Computed values

GGA-PBE gives the (0001) surface of Re2Cr in P-3m1 (6.6 Å film) (remark: doubtful) a surface formation energy of 2.18 J/m^2. vdW-DF-C09 predicts that the (010) facet of HfZr2TiN2 (hafnium zirconium titanium nitride) in Amm2, #38 (11.5 Å thick layer) has a mean density of states in a window of roughly ±0.2 eV centred on EF of 0.798 states/eV per atom.